Computed values

Ni<sub>3</sub>V, (10-10) film, approx. thickness 8 Å, Cu instead of the outermost Ni by DFT-r2SCAN => density of states within about 0.2 eV of the Fermi level 0.698 states/eV per atom
NiCu3 (I4/mmm), neutral Ni vacancy, 32-atom cell, Cu-rich by DFT-HSE06 (remark: doubtful: it includes the strain energy of another functional's geometry) => formation energy 0.95 eV